- hydrolysis of the Si–H bond of the silicon cluster model SiH(SiH₃)₂-H in water, associative mechanism, in pure water, 4 extra water molecules treated explicitly: r2SCAN-D4/SMD//B3LYP-D4 (remark: this method missed its lab check; the change with temperature is unreliable) lg(k/s⁻¹) per bond from Eyring theory in pure H2O at 80 °C -4.2, lg(k/s⁻¹) per bond from Eyring theory in pure H2O at 160 °C -2.7
- aqueous cleavage of the Si-N bond of Si(SiH3)(NH2)2-NHSiH3 (a cluster model of silicon-rich nitride) by HF2⁻, 3 additional explicit water molecules, 1 M etchant, associative mechanism: PBE0-D3(BJ)/SMD//B3LYP-D4 (remark: this method missed its lab check; the change with temperature is unreliable; probably overstates the barrier, as another protonated group would leave first; ωB97M-V's Si-N barriers are far below those from measured etch rates) log10 of the Eyring rate constant per bond (s⁻¹) at 80 °C and 1 M etchant 1.7